| Crystal | Space group | Method | E$_{form}$ [eV/atom] |
|---|---|---|---|
| BeNa$_2$O$_2$ | Ibam, orthorhombic | r2SCAN | -2.09 |
| Si$_2$Y$_3$ | P4/mbm, tetragonal | r2SCAN | -0.78 |
| ordered AcSb$_{0.5}$As$_{0.5}$ | R$\bar{3}$m, rhombohedral | r2SCAN+rVV10 | -1.62 |
| Ir$_2$SSnTe$_2$ | Pm, monoclinic | r2SCAN+rVV10 | -0.43 |
| Ni4Zn5As4 | P-43m | r2SCAN | -0.14 |
| Bi$_4$Pb$_3$Pd$_3$ | R$\bar{3}$, rhombohedral | r2SCAN+rVV10 | -0.15 |
| ClGeSc | P4/nmm, tetragonal | r2SCAN+rVV10 | -1.42 |
| BiMg16As7N24 | Pm | r2SCANh | -0.59 |
| Ag$_2$Ir$_2$O$_7$ | Fd$\bar{3}$m, cubic | r2SCAN | -0.60 |
| GeO$_3$Zn | P$\bar{3}$1c, trigonal | r2SCAN | -1.73 |
| Os$_4$Si$_3$Zn | P4/mmm, tetragonal | r2SCAN | -0.20 |
| Al$_3$Ni$_4$Si$_2$ | R$\bar{3}$m, rhombohedral | r2SCAN | -0.56 |
| Li$_5$Mo$_3$O$_{12}$ | P$\bar{1}$, triclinic | r2SCAN+U | -2.06 |
| BiS$_2$ | Cmc2$_1$, orthorhombic | r2SCAN+rVV10 | -0.36 |
| Pd12GaTe20Cl3 | P-3m1 | r2SCAN+rVV10 | -0.42 |
| HfO$_4$Sr$_2$ | Pbca, orthorhombic | r2SCAN | -3.45 |
| CaSmHf3N5 | R3m | r2SCAN | -1.82 |
| KSi$_4$Y$_3$ | Pmmn, orthorhombic | r2SCAN | -0.67 |
| Co$_2$MnW | Fm$\bar{3}$m, cubic | r2SCAN | -0.07 |
| Al$_4$As$_9$Ga$_2$In$_3$ | Imm2, orthorhombic | r2SCAN | -0.50 |
| O$_4$SbV | P$\bar{1}$, triclinic | r2SCAN+D4 | -2.09 |
| AgLaO$_3$ | Pbcm, orthorhombic | r2SCAN | -1.99 |
| Dy$_2$Ge$_6$Ni | Cmce, orthorhombic | r2SCAN | -0.59 |
| HInSe$_2$ | Cc, monoclinic | r2SCAN | -0.42 |